cesium lithium iron chloride Cs2LiFeCl6 (Fm-3m), (110) facet, film 14.1 angstroms in thickness by DFT-PBEsol (remark: not the ground state) -> electron affinity 5.87 eV
BaGaTaO5 (C2/c), (110) surface, 10.7 Å film by DFT-PBEsol -> electron affinity 1.92 eV
Cu2GeS3 (Cmc21), (110) surface, 11.1 Å film by DFT-PBEsol -> electron affinity 4.46 eV
Sc2KRbAs2O (I4mm), (100) facet, film 4.3 angstroms in thickness by r2SCAN+D3(BJ)-ATM -> electron affinity 1.27 eV
ScYCS (P63mc), (11-20) facet, film 3.5 angstroms in thickness by hybrid DFT (HSE06) -> electron affinity 2.00 eV
AgP2VS6, antimony-for-phosphorus substitution (Sb_P) in a sheet, 1 in every 4 substituted by DFT (r2SCAN) (remark: not the ground state; doubtful) -> electron affinity 5.67 eV
SnPb4S4Se (Imm2), (010) facet, film 11.8 angstroms in thickness by HISS+SOC -> electron affinity 3.39 eV
Zr-Ni-Cu-Al compound ZrNiCuAl (F-43m), (110) facet, film 4.3 angstroms in thickness by HSE12s -> electron affinity 3.67 eV
ZnSnSbBi (R3m), (11-20) surface, 4.5 Å film by r2SCAN+SOC -> electron affinity 4.17 eV
MnAs2F12, neutral fluorine vacancy (V_F) (site 2 of 6) in a sheet, 45-atom host supercell by DFT-PBEsol (remark: doubtful) -> electron affinity 7.70 eV
francium nickel sulfide Fr2Ni3S4 (Fmmm), (110) facet, film 5.1 angstroms in thickness by hybrid DFT (HSE06) -> electron affinity 2.72 eV
Sn2Se3Te (Pmn21), free-standing 2D crystal, 1L by BEEF-vdW (remark: doubtful) -> electron affinity 5.50 eV
Na2CdSTe (P3m1), (11-20) surface, 11.4 Å film by WC -> electron affinity 3.11 eV
francium copper oxide FrCuO (Cmcm), (100) facet, film 12.2 angstroms in thickness by HISS+SOC -> electron affinity 1.28 eV
platinum disulfide, neutral sulfur vacancy (V_S) in a sheet, 36-atom host supercell by vdW-DF-C09 (remark: doubtful) -> electron affinity 4.96 eV
SnCs2Cl2At2 (I4/mmm), (100) facet, film 13.9 angstroms in thickness by HSEsol -> electron affinity 2.75 eV
nickel dioxide, sulfur-for-oxygen substitution (S_O) in a sheet, 1 in every 24 substituted by r2SCAN+rVV10 (remark: doubtful) -> electron affinity 6.56 eV
Mg2GeSiO6 (P21/c), (010) surface, 5.0 Å film by PBEsol+D3(BJ) -> electron affinity 3.15 eV
Ag2BaGeS4 (I222), (010) facet, film 10.3 angstroms in thickness by PBEsol+D3(BJ) -> electron affinity 4.08 eV
MoW2S4Te2 (Cm), free-standing 2D crystal, 1L by SG4 (remark: doubtful) -> electron affinity 3.13 eV
cadmium silicon phosphide (I-42d), (110) facet, film 18.0 angstroms in thickness by DFT-PBEsol -> electron affinity 4.43 eV
SiSn (P4322), (001) surface, 8.9 Å film, hydrogen-capped by LAK -> electron affinity 3.40 eV
gallium aluminum nitride GaAlN2 (Pca21), (100) facet, film 13.6 angstroms in thickness by HSE06@PBE -> electron affinity 3.05 eV
TeSe2 (C2/m), free-standing 2D crystal, number of layers: 4 by rVV10 -> electron affinity 4.62 eV
LaTlSeTe (R3m), (11-20) surface, 6.7 Å film by DFT (LDA) -> electron affinity 3.51 eV
strontium monofluorophosphate (P21/c), (001) facet, film 6.9 angstroms in thickness by r2SCAN+D3(BJ)-ATM -> electron affinity 1.42 eV
Ba-Sr-Ag-Bi compound BaSrAgBi (F-43m), (110) facet, film 11.5 angstroms in thickness by HSEsol -> electron affinity 2.73 eV
Sr2ZnNBi (P21/m), (010) facet, film 8.4 angstroms in thickness by r2SCAN+D3(BJ)-ATM -> electron affinity 2.74 eV
ZrSe2Br2 (P-1), free-standing 2D crystal, number of layers: 2 by SCAN+rVV10 -> electron affinity 4.45 eV
cesium rubidium telluride CsRbTe3 (Cmc21), (110) facet, film 6.8 angstroms in thickness by DFT (LDA) -> electron affinity 2.98 eV
lithium calcium iodide Li2CaI4 (C2/m), (010) facet, film 11.4 angstroms in thickness by HISS+SOC -> electron affinity 2.13 eV
tin hafnium fluoride Sn2HfF8 (C2/m), free-standing 2D crystal, 1L by r2SCAN+rVV10 -> electron affinity 1.66 eV